{"compound": "Fr1 La1 Mn1 Se3", "space_group": "Cmcm, #63", "method": "r²SCAN+rVV10", "splitting between the top valence band and the next same-spin band [eV]": 0.00}
{"compound": "Pd2 Sb2 Y1", "space_group": "P4/nmm, #129", "method": "DFT (r2SCAN)", "formation energy per atom [eV per atom]": -0.77}
{"compound": "Ca3MnN4", "space_group": "Pmn21", "method": "DFT (r2SCAN)", "local magnetic moment on Mn [μB]": 0.85}
{"compound": "V2WO6", "space_group": "P42/mnm", "method": "r²SCAN+U", "electron eff. mass (ab plane) [m₀]": 1.9, "electron effective mass along the c axis [m₀]": 4.2}
{"compound": "L21 Co₂TiGe", "method": "DFT (r2SCAN)", "calculated band gap in the semiconducting spin channel [eV]": 1.17}
{"compound": "Cu3 O12 Rh4 Y1", "space_group": "Im3̄, #204", "method": "r²SCAN+U", "local magnetic moment on Cu [μB]": 0.63, "local magnetic moment on Rh [μB]": 0.43, "local magnetic moment on O [μB]": 0.16}
{"compound": "Ga1 Pt12 Y3", "space_group": "P4/mmm, #123", "method": "DFT (r2SCAN)", "electric field gradient V_zz at Ga [×10²¹ V/m²]": -1.44, "asymmetry parameter of the electric field gradient at Ga": 0.00, "magnitude of e²qQ/h at the Ga site [MHz]": 5.97, "highest zero-field quadrupole resonance frequency of the Ga nuclei [MHz]": 2.99}
{"compound": "K1 Np2 Rb3 Se6", "space_group": "C2/m, #12", "method": "r²SCAN+rVV10", "calculated band gap [eV]": 0.93}
{"compound": "C1 Mg2 Zr2", "space_group": "R3̄m, #166", "method": "DFT (r2SCAN)", "ρλ along the worst axis [×10⁻¹⁶ Ω m²]": 37.8}
{"compound": "Pd2 Rh1 Y3", "space_group": "Cmmm, #65", "method": "DFT (r2SCAN)", "Y-4d N(E_F) per eV per Y atom": 0.52, "Rh-4d N(E_F) per eV per Rh atom": 0.35, "Pd-4d N(E_F) per eV per Pd atom": 0.16}
{"compound": "As2 Cs2 Ge1 Na1", "space_group": "Ibam, #72", "method": "r²SCAN+rVV10", "nearest-neighbour bond length d(Ge–As) [Å]": 2.63, "nearest-neighbour bond length d(Na–As) [Å]": 2.97, "nearest-neighbour bond length d(Cs–As) [Å]": 3.61}
{"compound": "Br2 Cd1 F2 K2", "space_group": "I4/mmm, #139", "method": "r²SCAN+rVV10 shifted to the HSE06 gap", "n_o(589 nm)": 1.66, "refractive index n in the crystallographic c direction at λ = 589 nm": 1.76}